First-principles data

| formula | symmetry | case | theory | remark | result |
|---|---|---|---|---|---|
| MgZnAl4O8 | R3m | neutral Al vacancy (4-fold site), 56-atom cell, from the pure elements | PET-OMat-S (machine-learned potential) | - | energy of formation 9.23 eV |
| copper iron diselenide (CuFeSe2) | P-42m | platinum substitutional on copper (6-fold site), 1 out of 8 | r2SCAN | - | calculated largest Eg near the Fermi energy 0.251 eV; calculated E_LUMO − E_HOMO 0.000 eV |
| B6 Co21 Mn2 | Fm-3m | carbon substitutional on boron, 1 out of 6 | BEEF-vdW | - | N(E) within ~0.4 eV of EF 1.190 states/eV per atom; spin polarisation of the electronic states near the Fermi level -36.12 %; total spin magnetic moment of the cell 29.11 μB; largest on-site spin moment 3.120 μB |
| As1 Au1 Sr1 | P-6m2 | (11-20) surface plane, 4.4 Å thin film | HSE06 | doubtful: this k-mesh is coarse for a metal | conduction band minimum below the vacuum level 2.78 eV |
| Fe2 Mn1 Ni2 Pd1 | P4mm | (110) surface plane, 5.5 Å thin film | HSE06 | doubtful: it includes the strain energy of another functional's geometry | γ_surf 1.62 J m-2 |
| Cr1 O4 Pd1 | I4_1md | (110) surface plane, 8.9 Å thin film | PBEsol | - | vacuum work function 6.22 eV |
| Bi1 Hf1 Mg1 | I4/mmm | molybdenum substitutional on hafnium, 1 out of 10 | mBEEF | - | N(E) within ~0.4 eV of EF 0.425 states/eV per atom |
| Al1 P3 Si1 | Pnma | (001) surface plane, 9.1 Å thin film | r2SCAN | - | conduction band minimum below the vacuum level 4.91 eV |
| Al5 Co6 Ga1 | Cmmm | - | r2SCAN | - | lattice constant a 3.998 angstrom; cell length b 11.99 angstrom; c-axis length 5.652 angstrom |
| Zr2N2S | P-3m1 | (11-20) surface, 5.4 Å film | TPSS | - | ionization energy 3.98 eV |
| As1 Bi1 Ca2 Cd1 | Cmc2_1 | (110) surface plane, 8.6 Å thin film | r2SCAN | - | calculated energy band gap 0.66 eV |
| N2 Zr5 | P-1 | hafnium substitutional on zirconium (site 2 of 3), 1 out of 20 | r2SCAN | - | N(E) within ~0.4 eV of EF 0.626 states/eV per atom |
| Pt5 Pu1 | Cm | gold substitutional on platinum (site 3 of 3), 1 out of 30 | TM | - | N(E) within ~0.4 eV of EF 1.196 states/eV per atom; spin polarisation of the electronic states near the Fermi level 0.29 %; total spin magnetic moment of the cell 0.126 μB; largest on-site spin moment 4.497 μB |
| Ag2 Al5 Ni1 | R3m | (11-20) surface plane, 5.7 Å thin film | LDA | doubtful: the cells may differ in a second way, such as a distortion that only some of them made, so their differences needn't come from the stated change | N(E) within ~0.2 eV of EF 0.523 states/eV per atom |
| Ca3Cu2O5 | Immm | F substituting for O (site 3 of 3), 10% F | r2SCAN | - | lattice constant a 3.204 angstrom; cell length b 3.854 angstrom; c-axis length 19.89 angstrom; mean distance between the dopant and its 2 nearest neighbours 1.995 angstrom; volume change per atom 1.585 % |
| Ru1 Sn2 | I4/mcm | - | SOGGA | - | N(E) within ~0.4 eV of EF 0.677 states/eV per atom |
| SrPdSb | I41md | Ca substituting for Sr, 1 in 10 | PET-OMat-S (machine-learned potential) | - | ΔE_sub 0.20 eV |
| Bi2 S1 Se2 | - | neutral selenium vacancy (3-fold site) in a sheet, 35 atoms per supercell | HSE06 | - | calculated largest Eg near the Fermi energy 0.936 eV; calculated E_LUMO − E_HOMO 0.936 eV |
| CdAs2 | I4122 | Pd substituting for As, 1 in 16 | PBEsol | - | ΔE_sub 1.34 eV |
| Bi1 C2 Sn1 Y4 | P-6m2 | - | LDA | doubtful: it includes the strain energy of another functional's geometry | formation energy -0.61 eV atom⁻¹ |
| Ni8Si | I4/mmm | - | PBEsol+DMFT | - | largest lasting magnetic moment of any d shell in the paramagnetic regime 0.202 μB; largest instantaneous d-electron local moment 1.026 μB |
| Nb1 S4 W1 | P1 | - | r²SCAN+D3(BJ) | - | lattice constant a 5.640 angstrom; cell length b 6.334 angstrom; c-axis length 6.527 angstrom |
| C1 Cr2 Pd2 | R-3m | (10-11) surface plane, 9.6 Å thin film | r²SCAN+rVV10 | doubtful: the run may have ended in a false, metastable or unconverged electronic or spin state | N(E) within ~0.2 eV of EF 0.875 states/eV per atom; spin polarisation of the electronic states near the Fermi level 48.01 %; largest on-site spin moment 2.661 μB |
| HfTi2Si2 | P4/mbm | - | r²SCAN+SOC | - | V/N 16.0 Å^3/atom |
| Ag1 B1 Se2 | P-1 | - | LDA | - | CBM effective mass 0.29 m0 |
| Ge1 In1 S4 Y1 | P2_1 | - | HSE06 | - | calculated largest Eg near the Fermi energy 2.425 eV; calculated E_LUMO − E_HOMO 2.425 eV |
| Al1 Ti4 | C2/c | - | r²SCAN+SOC | doubtful: the average over energy may be far from the value at the Fermi level itself, and can even change the other way | N(E) within ~0.4 eV of EF 1.210 states/eV per atom |
| Co8N | Fm-3m | (111) surface, 12.3 Å film | r2SCAN | - | magnetic moment 1.53 μB per atom |
| Lu2 Mg1 O6 Ti1 | P2_1/c | scandium substitutional on titanium, 1 out of 4 | r2SCAN | - | ΔE_sub 2.37 eV |
| B1 Ca1 Co2 P1 | I4mm | - | PBEsol | - | V/N 13.0 Å^3/atom |
| In3AsSSe2 | Pmn21 | (100) surface, 6.2 Å film | HSE06 | - | calculated energy band gap 1.94 eV |
| HfPtS4 | C2/m | - | PET-MAD-S 1.6+D3(BJ) (machine-learned potential) | - | lowest ω_opt(Γ) (< 0 if imaginary) 37.24 cm^-1 |